Simulation summary

RPBE//rev-vdW-DF2 predicts that Al(CH3)2Cl(ads) → Al(CH3)2(ads) + Cl(ads) on the Mo(110) surface (remark: this method puts whole depositions too far uphill) has a ΔE of reaction with adsorbates at infinite separation of -0.52 eV. rev-vdW-DF2 gives the reaction SiHOH* → OH* + SiH* on Ru(0001) (remark: not checked against measurements; a bond is so stretched that an adsorbate may be little more than its pieces) a ΔE of reaction with adsorbates at infinite separation of 0.84 eV. rev-vdW-DF2 predicts that the surface reaction C2H4_ads → CH2CH_ads + H_ads on CoSi2(110), Co/Si termination (remark: not checked against measurements) has a ΔE of reaction with adsorbates at infinite separation of 0.28 eV. optB88-vdW//r²SCAN+rVV10 predicts that the reaction [C2H3O2]* + Ru(cymene)(chd) → [C2H3O2]Ru(cymene)* + chd (Ru(cymene)(chd) = (1,3-cyclohexadiene)(p-cymene)ruthenium) at a full inhibitor layer of acetic acid (bound by AcOH + OH* → C2H3O2* + H2O; 3.4 per nm²) on amorphous SiO2 with 4.1 OH/nm² (1.45 nm² cell) (remark: not checked against measurements; one patch of a glass that a learned potential made; the slab has a lower form) has an E(separated products) − E(separated reactants) of 2.29 eV. r²SCAN+rVV10//rev-vdW-DF2 predicts that the surface reaction IrO(chd)(ads) → IrO(ads) + chd(ads) on Ir(211) (chd: 1,3-cyclohexadiene) (remark: this method puts whole depositions too far uphill) has a ΔE of reaction with adsorbates at infinite separation of -1.24 eV. RPBE//rev-vdW-DF2 gives the reaction N(CH3)2* → CH3NCH2* + H* on Si-terminated ZrSi2(021) (axes c < a < b) (remark: not checked against measurements) a ΔE of reaction with adsorbates at infinite separation of 0.37 eV. r²SCAN+rVV10 gives the reaction HfCl4 → HfCl3* + Cl* at a full inhibitor layer of 1,3-diisopropylimidazol-2-ylidene (bound by IiPr → C9H15N2* + ½ H2; 1.3 per nm²), less one molecule per cell, on clean W(110) surface (1.48 nm² cell) (remark: not checked against measurements) a ΔE_rxn (separated reactants → adsorbed products) of -2.87 eV. rev-vdW-DF2 predicts that Si3H8* + Cl* → SiH3SiH2SiH2* + HCl* on the Si-terminated (10-11) surface of hexagonal MoSi2 (remark: not checked against measurements; a bond is so stretched that an adsorbate may be little more than its pieces) has a ΔE of reaction with adsorbates at infinite separation of 0.28 eV. rev-vdW-DF2//r²SCAN+rVV10 gives the reaction Ru(chd)(CO)3 → RuC9H8O3* (in which its C bonds to the surface's N; Ru(chd)(CO)3 = tricarbonyl(1,3-cyclohexadiene)ruthenium) on bare TiN(100) surface (1.16 nm² cell) (remark: not checked against measurements) a ΔE_rxn (separated reactants → adsorbed products) of -1.05 eV. r²SCAN+rVV10 gives the etch step (*Si)2SiBr2 + Br(g) → (*Si)SiBr3 + *Si• (Br• breaking the Si-Si back bond; once the site has reacted with 1 Br2) on (2×1) Si(100) with Br on every dimer atom, one each (1.18 nm² cell) (remark: not checked against measurements; includes the strain of a crowded layer; one ligand starts as a bridge to another atom; other bonds change too; without the halogen atom's spin-orbit coupling) an energy change from the separated reactants to the product of -0.68 eV. HSE06-D3(BJ)//r²SCAN+rVV10 predicts that the reaction SiH3Me → SiH2Me* + H* (SiH3Me = methylsilane) on amorphous HfO2 with 6.7 OH per nm² (1.19 nm² cell) (remark: not checked against measurements; one patch of a glass that a learned potential made; the product is barely a minimum) has a ΔE_rxn (separated reactants → adsorbed products) of 0.09 eV. rev-vdW-DF2//r²SCAN+rVV10 predicts that the reaction [C2H3O2]* + MoOF4 → F* + [C2H3O2]MoOF3 at a full inhibitor layer of acetic acid (bound by AcOH + NH2* → C2H3O2* + NH3; 4.3 per nm²) on amorphous Si3N4 with 4.3 NH2 and 4.3 NH per nm² (1.16 nm² cell) (remark: not checked against measurements; its edge-sharing tetrahedra may be unusually reactive; its electronic state is in doubt; one patch of a glass that a learned potential made; the by-product is still bonded; the slab has a lower form) has a ΔE (separated reactants → intermediate with by-product still attached) of 0.60 eV.